(110)-oriented intermetallic MoTi surface in Pm-3m, 11.1 Å thin film by PBEsol -> surface formation energy 2.30 J m⁻²
calcium zinc oxide (Ca4ZnO5) in I4/m, (110) surface plane, 21.1 Å thin film by PET-MAD-S 1.6 (machine-learned potential) -> surface formation energy 1.26 J m⁻²
Ga5AlN6 in P31m by PBE0@PBE -> computed E_g 4.00 eV
(100)-oriented intermetallic CaAg surface in Cmcm, 6.1 Å thin film by PBEsol -> computed E_g 0.00 eV